{"compound": "BaPdAl2", "space_group": "Cmcm, no. 63", "method": "r²SCAN", "shear modulus μ [GPa]": 28.7, "E-modulus [GPa]": 73.4, "Poisson's ratio": 0.28, "mass density [g/cc]": 5.01, "bulk modulus (K) [GPa]": 53.1, "A^U": 0.90}